Calculated properties

Q: What does DFT-LDA give for InGaSbBi (space group R3m)?
A: The density of states within about 0.2 eV of the Fermi level is 0.087 states/eV per atom.

Task: estimate the MACE-MPA-0 (machine-learned potential) result for the (110) surface of InLiO (space group P4/mmm) (8.3 Å film).
Answer: surface energy 0.57 J/m2

Q: What does DFT-LDA give for MgSrSe2 (space group P4/mmm)?
A: The volume is 25.0 Å³/atom.

Task: estimate the DFT (PBEsol) result for AlInAsN (space group P3m1).
Answer: density 5.306 g/cm³, mean distance to the nearest neighbour 2.193 Å, lattice constant a 3.559 Å, lattice constant c 26.34 Å, mean distance from N to its 4 nearest neighbours 2.116 Å and mean distance from As to its 4 nearest neighbours 2.520 Å

Q: What does DFT (r2SCAN) give for NbTaYLaO8 (space group C2)?
A: The mean distance from Y to its 8 nearest neighbours is 2.392 Å.

Q: What does PET-MAD-S 1.6+D3(BJ) (machine-learned potential) give for Al5In3P6As2 (space group C2)?
A: The energy of formation is -0.55 eV/atom.

Task: estimate the PBE+D3(BJ) result for a two-dimensional crystal of GaTlGe2Te2 (space group R3m) (1L).
Answer: cleavage energy 0.35 J/m2

Task: estimate the DFT (PBE) result for the Cd2Pb3Te5 (100) surface (space group C2/m) (d_slab = 6.4 Å).
Answer: electron affinity 4.53 eV

As measured, PbTe (Fm-3m) has an electron affinity of 4.6 eV.
Task: estimate the RPBE result for the B1 PbTe (001) surface (d_slab = 6.6 Å).
Answer: electron affinity 3.15 eV

Task: estimate the PET-OMAD-S (machine-learned potential) result for Be at the Al position (site 1 of 4) in Al4BAs4Sb (space group P1) (on 1 of 12 sublattice sites).
Answer: substitution energy 0.40 eV

Task: estimate the HSE06@PBE result for AgPS3 (space group C2/m).
Answer: calculated smallest direct gap 2.761 eV

As measured, the (110) surface of GaP (F-43m) has a surface energy of 0.94 J/m² ((110) face, fracture energy, fracture experiments).
Q: What does DFT (r2SCAN) give for the 3C-GaP (110) surface (d_slab = 15.4 Å) (remark: doubtful: it includes the strain energy of another functional's geometry)?
A: The surface energy is 0.91 J/m2.